DFT results

Task: estimate the r2SCAN result for AgCu (R$\bar{3}$m, No. 166) (+1.5% strain applied along the [0001] axis).
Answer: theoretical band gap E$_g$ 0.00 eV

Task: estimate the DSH result for HfZrSi$_2$O$_8$ (P$\bar{4}$2m, No. 111).
Answer: theoretical band gap E$_g$ 5.03 eV

Q: What does MS-PBEl give for NpIr2Si2 (P4/nmm) (+1.5% uniaxial strain along [001]) (remark: not the ground state)?
A: The theoretical band gap E$_g$ is 0.00 eV.

Task: estimate the vdW-DF result for Sn$_4$Ge$_2$S$_3$Te$_3$ (P2/m, No. 10) (under 6 GPa pressure).
Answer: theoretical band gap E$_g$ 0.00 eV

Q: What does r2SCAN give for ordered Pd$_4$Te$_{0.5}$Se$_{0.5}$ (C2, No. 5)?
A: The theoretical band gap E$_g$ is 0.00 eV.

Task: estimate the r2SCAN result for MgZnSn$_2$As$_4$ (Ama2, No. 40).
Answer: theoretical band gap E$_g$ 0.00 eV

Q: What does HSE06 give for Bi1 Ca1 P1 Sr2 (P4/mmm)?
A: The theoretical band gap E$_g$ is 0.30 eV.

Task: estimate the HSE06 result for La$_3$Ru$_2$Sn$_3$ (C2/m, No. 12).
Answer: theoretical band gap E$_g$ 0.00 eV

Task: estimate the HISS result for MgZn3Se4 (P-43m).
Answer: theoretical band gap E$_g$ 3.09 eV

Task: estimate the GW (G₀W₀@r2SCAN) result for C$_4$H$_8$N$_2$O$_2$S (P$\bar{1}$, No. 2).
Answer: theoretical band gap E$_g$ 5.04 eV

Q: What does HSE12s give for cubic SnO$_2$ (Pa$\bar{3}$, No. 205)?
A: The theoretical band gap E$_g$ is 3.04 eV.
In experiments on SnO2 (tetragonal, P42/mnm), the band gap is 3.6 eV.

Task: estimate the HSE06 result for YCuF6 (R-3m).
Answer: theoretical band gap E$_g$ 3.09 eV

Task: estimate the optB88-vdW result for InAl3N3Sb (Cm).
Answer: theoretical band gap E$_g$ 0.00 eV

Task: estimate the HSE06 result for La$_2$Zr$_2$O$_7$ (Fd$\bar{3}$m, No. 227) (+1% (001) biaxial strain).
Answer: theoretical band gap E$_g$ 5.59 eV

Task: estimate the r2SCAN result for Ti2Ir3Ru3 (P-3m1).
Answer: theoretical band gap E$_g$ 0.00 eV

Task: estimate the GW (G₀W₀@r2SCAN) result for Ag2ZnSiSSe3 (Cm) (+1.2% biaxial strain in the (001) plane).
Answer: theoretical band gap E$_g$ 1.87 eV